First-principles data

crystal & space group & case & theory & remark & total spin magnetic moment of the cell [μB] & maximum spin magnetic moment on a single atom [μB] \\
\hline
Cs4 Cu1 Rb1 Sb2 & R-3m & neutral antisite Cu on the Sb sublattice (CuSb), supercell size: 32 atoms & r2SCAN+D3(BJ) & - & 2 & 0.069 \\
TlTaF6 & R-3 & Pb substituting for Tl, 1 in 4 & DFT-r2SCAN & - & 1 & 0.240 \\
H6 Mg2 Sr1 & P4/mmm & Au-on-Mg substitution (AuMg), 1 of 8 replaced & PBEsol+D3 & doubtful: the moment doesn't fit the electron count, so bands are partly filled on this k-mesh & 0.778 & 0.177 \\
MnBi2GeS6 & R3 & Cd substituting for Bi (site 1 of 2), 1 in 6 & r2SCAN+rVV10 & not the ground state; doubtful: the moment doesn't fit the electron count, so bands are partly filled on this k-mesh & 10.41 & 4.129 \\